DFT results

Calculations on N9 Sr1 Th2 Zr6 (C2/m, No. 12) with r²SCAN yield an enthalpy of formation of -1.78 eV per atom.
With optB86b-vdW, we obtain for LaBiOSe2 (P4/nmm) an average volume per atom of 25.0 Å³ per atom.
Calculations on Ca1 H1 Na1 O1 (Pm, No. 6) with r²SCAN yield a net spin moment of 0.00 μB per atom.
Calculations on P2 Sc1 Ti1 (R-3m, No. 166) with r²SCAN+rVV10 yield an average volume per atom of 16.8 Å³ per atom.
With r²SCAN, we obtain for the (10-3) face of Al3 Ge1 N5 Zn1 (P21, No. 4) a γ_surf of 2.12 J m⁻².
Calculations on CsRu2Sb2 (I4/mmm) with r²SCAN+rVV10 yield a mass density of 6.97 g cm⁻³, an energy above the lowest-energy combination of other phases of 131 meV per atom, an E_coh of 4.14 eV per atom and a DOS at EF of 0.66 per eV per atom.
With r²SCAN, we obtain for O17 V2 W4 (C2/m, No. 12) a surface energy weighted by Wulff facet area fractions of 0.39 J m⁻², a fraction of the Wulff shape covered by the predominant {hkl} family of 42 %, an equilibrium morphology flatness of 1.66, an elongation of the Wulff shape of 1.03, a sphericity Ψ of the equilibrium particle shape of 0.82 and a formation energy E_f of 5 nm NPs of -2.235 eV per atom.
With r²SCAN+rVV10, we obtain for Ag1 B1 S2 (I-42d, No. 122) a mass density of 4.76 g cm⁻³ and an E_coh of 4.25 eV per atom.
Calculations on the (10-1) surface of Ag2SiS3 (P21/c) with r²SCAN (remark: perhaps lowered by a distortion) yield a γ_surf of 0.30 J m⁻².
As measured, Tl2S (R-3) has a cohesive energy of 2.52 eV per atom (heats of formation). As measured, Tl2S (carlinite, R-3) has a density of 8.1 g/cm³ (directly measured on natural mineral grains). Calculations on Tl2S (thallium(I) sulfide) (Fd-3m, No. 227) with r²SCAN+rVV10 yield a mass density of 8.14 g cm⁻³, an energy above the lowest-energy combination of other phases of 13 meV per atom and an E_coh of 3.00 eV per atom.
Calculations on As3 Ga3 Mg1 Te1 (R3m, No. 160) with r²SCAN+rVV10 yield an enthalpy of formation of -0.46 eV per atom.
Calculations on the (011) face of B2 Fe1 Y1 (Pnma, No. 62) with r²SCAN yield a WF of 2.24 eV.
With HSE06, we obtain for LiY8Cu3P4O8 (Aem2) a calculated E_gap with SO coupling of 1.00 eV.
With r²SCAN, we obtain for In1 Pb1 Ti2 (P4/mmm, No. 123) a net spin moment of 0.00 μB per atom.
With r²SCAN+rVV10, we obtain for F3 Nb10 S18 (P3m1, No. 156) a shear elastic modulus of 19 GPa and an elastic modulus of 47 GPa.
With HSE06, we obtain for ordered Mg0.5Cd0.5BeS2 (Pc, No. 7) a calculated min. direct gap of 4.21 eV.
Calculations on Cu2TiO3 (P63/mmc) with HSE06 yield an average volume per atom of 25.8 Å³ per atom.
With HSE06, we obtain for As4 O17 Sr7 (R-3m, No. 166) a calculated band gap of 4.98 eV.
With r²SCAN, we obtain for Ba3TiO5 (P4/nmm) a net spin moment of 0.00 μB per atom.
With r²SCAN, we obtain for the (111) face of Ir2 S4 Zn1 (Fd-3m, No. 227) a γ_surf of 1.17 J m⁻².
With DD-RSH-CAM with spin-orbit coupling, we obtain for Ac2 Hf1 Mg1 S6 (P21/c, No. 14) a calculated lowest direct band-to-band transition energy minus band gap in DD-RSH-CAM of 0.13 eV.
Calculations on Mo1 O24 Sr8 Ta1 Zr6 (P-1, No. 2) with r²SCAN (remark: the magnetic order is undecided) yield a net spin moment of 0.07 μB per atom.
Calculations on O48 Si23 Sn1 (Cmmm, No. 65) with r²SCAN yield a shear elastic modulus of 214 GPa and an elastic modulus of 521 GPa.
With the study of a defect (r²SCAN+rVV10, against HSE06's band edges), we obtain for the point defect As_{Se} in La1 Na1 Se2 (R-3m, No. 166) a ΔHf of the defect at EF = E_VBM + Eg/2 in its most favorable growth limit of 0.96 eV.